VCuCd2 in P4/mmm by N12 (remark: not the ground state) → elastic constant C12 71.72 GPa, elastic constant C13 79.50 GPa, elastic constant C33 117.9 GPa, elastic constant C44 62.61 GPa, largest spin moment on one atom 1.709 μB, Poisson's ratio (Hill average) 0.312
NbMo3 in P21/m by PET-OMat-S (machine-learned potential) → formation energy 0.27 eV per atom
monoclinic C2H6N4Se2 in P21/c, no. 14, at 3 GPa by PET-MAD-S 1.6+D3(BJ) (machine-learned potential) → volume 9.8 Å³ per atom
tetragonal LiBiOSe in P4/nmm, no. 129 by r²SCAN → hole mass (harmonic mean over directions) 0.746 m_e
monoclinic Ca2Pt2In in C2/c, no. 15, +1.5% biaxial strain in the (100) plane by r²SCAN → volume 23.0 Å³ per atom
tetragonal Sr4As2O in I4mm, no. 107 by B3LYP → calculated smallest direct gap 2.418 eV
Mg2Mn2S3Se in Cm, +2% uniaxial strain along [001] by TASK → net magnetic moment 0.00 μB per atom
cubic Cs2NaTiCl6 in Fm-3m, no. 225 by SOGGA11 → volume 36.4 Å³ per atom